First-principles data

Q: What does r2SCAN+rVV10 give for In5AlN3Sb3 in P3m1?
A: The D(E) averaged from about 0.4 eV below to about 0.4 eV above EF is 0.295 states/eV per atom.

Q: What does r2SCAN give for scandium dodecaboride in Fm-3m (at 3 GPa)?
A: The D(E) averaged from about 0.4 eV below to about 0.4 eV above EF is 0.076 states/eV per atom.

Q: What does rev-vdW-DF2 give for Nb2WReS8 in Pmm2 (Pmm2-ordered, unlike-pair fraction 0%)?
A: The D(E) averaged from about 0.4 eV below to about 0.4 eV above EF is 0.471 states/eV per atom.

Q: What does r2SCAN give for MnAu2Al in Pmmm?
A: The D(E) averaged from about 0.4 eV below to about 0.4 eV above EF is 0.349 states/eV per atom and the maximum local spin moment is 4.078 μ_B.

Q: What does PBEsol give for TiAlN2 in Cm?
A: The D(E) averaged from about 0.4 eV below to about 0.4 eV above EF is 0.335 states/eV per atom and the energy relative to the P3m1 ordering is -101.7 meV atom⁻¹.

Task: estimate the PBEsol result for ZrV2WN2 in P21/m.
Answer: D(E) averaged from about 0.4 eV below to about 0.4 eV above EF 0.493 states/eV per atom and energy relative to the P4mm ordering -88.25 meV atom⁻¹

Task: estimate the r2SCAN+rVV10 result for HfZr2Ru4Ge4 in Immm.
Answer: D(E) averaged from about 0.4 eV below to about 0.4 eV above EF 0.608 states/eV per atom

Q: What does r2SCAN give for nickel diselenide in Pbca?
A: The D(E) averaged from about 0.4 eV below to about 0.4 eV above EF is 0.647 states/eV per atom.

Task: estimate the PBEsol result for Ti2NbMo5 in I4/mmm.
Answer: D(E) averaged from about 0.4 eV below to about 0.4 eV above EF 0.965 states/eV per atom

Task: estimate the rev-vdW-DF2 result for vanadium(IV) selenide in P-3m1 (ferromagnetic configuration).
Answer: D(E) averaged from about 0.4 eV below to about 0.4 eV above EF 0.668 states/eV per atom, near-EF spin polarization 2.40 % and maximum local spin moment 0.347 μ_B

Q: What does HSE06 give for Sr2Y4Au4ZnAgIn6 in Imm2?
A: The D(E) averaged from about 0.4 eV below to about 0.4 eV above EF is 0.307 states/eV per atom.

Task: estimate the r2SCAN+rVV10 result for Ti3TaMn4 in Pmmm.
Answer: D(E) averaged from about 0.4 eV below to about 0.4 eV above EF 1.079 states/eV per atom

Task: estimate the PBEsol result for EuTaSe4 in C2/c (remark: doubtful: the average over energy may be far from the value at the Fermi level itself, and can even change the other way).
Answer: D(E) averaged from about 0.4 eV below to about 0.4 eV above EF 1.368 states/eV per atom

Q: What does BEEF-vdW give for Ni6CuAgAl4 in I4/mmm?
A: The D(E) averaged from about 0.4 eV below to about 0.4 eV above EF is 0.491 states/eV per atom.

Task: estimate the r2SCAN result for AlIn2Sb3 in Imm2 (ε = +2% along [100], all other strain components zero).
Answer: D(E) averaged from about 0.4 eV below to about 0.4 eV above EF 0.324 states/eV per atom, strain energy per atom 4.309 meV atom⁻¹ and uniaxial normal stress (compression negative) 2.523 GPa

Q: What does SOGGA give for VNiSi in Pnma?
A: The D(E) averaged from about 0.4 eV below to about 0.4 eV above EF is 0.796 states/eV per atom.